DFT results

Compound  Case  Method  Remark  Potential energy change ΔE$_{pot}$ from the resting slab and far-off projectile [eV]
bare (111) face of Pt  one impact of a neutral 4 eV Xe atom, 45° off-normal incidence, aimed along a line 1.53 Å from one top-layer Pt atom and 1.54 Å from another, substrate temperature 0 K, at the instant of maximum force on the projectile  DFT-r2SCAN  not checked against measurements; one trajectory, not a mean  1.57
Si(100)-2×1 fully covered by Br-Si-Si-Br dimers  one impact of a neutral 35 eV Ar atom, incident along the normal, aimed at a point 0.1 Å from the highest Si atom, on a line that passes 0.77 Å from Br 2.1 Å above the top and 0.10 Å from Si at the top, slab at 0 K, at the moment of the greatest force on the projectile  r2SCAN+rVV10 on r2SCAN geometries  not checked against measurements; one trajectory, not a mean  19.20
bare (100) face of W  one impact of a neutral 25 eV He atom, incident along the normal, on a line that passes 0.70 Å from W at the top and 1.64 Å from W 1.5 Å below the top, slab at 0 K, at the moment of the greatest force on the projectile  RPBE on r2SCAN geometries  not checked against measurements; one trajectory, not a mean  15.50
non-crystalline SiO$_2$ having 1.4 free OH groups per nm² of surface  one impact of a neutral 35 eV Ar atom, incident along the normal, aimed at a point 0.1 Å from the highest Si atom, on a line that passes 1.28 Å from O at the top and 1.96 Å from H 0.1 Å above the top, slab at 0 K, at the moment of the greatest force on the projectile  DFT-r2SCAN  not checked against measurements; one trajectory, not a mean; a learned potential made the glass  16.41